Computed values

When the etch step (*O)3SiBr + HF(g) + H2O(g) → (*O)3SiF + HBr(g) + H2O(g) (HF replacing Br, with H2O as the proton's relay) on α-cristobalite SiO2(101) with 4.9 single silanols per nm² (1.63 nm² cell) is calculated with rev-vdW-DF2//r2SCAN+rVV10 (remark: r2SCAN+rVV10 missed its lab check on barriers; a higher saddle may lie on the way; a lower path may exist; the saddle covers only part of the step), the activation barrier (from the adsorbed state) is 1.31 eV, the transition-state energy (relative to the separated reactants) is 0.00 eV and the reverse barrier (from an intermediate) is 1.36 eV.